Calculated properties

| compound | symmetry | method | remark | result |
|---|---|---|---|---|
| rhombohedral LiLuC2O6 | R-3, no. 148 | WC | doubtful: it includes the strain energy of another functional's geometry | E_form -2.2 eV per atom |
| tetragonal MgZn5Y4Mn2 | I4mm, no. 107 | PBEsol | - | volume 19 A^3/atom |
| orthorhombic ordered Si0.5Ge0.5 | Pnnm, no. 58 | r2SCAN | - | volume 21 A^3/atom |
| orthorhombic LiInSSe | I212121, no. 24 | optB88-vdW | - | volume 25 A^3/atom |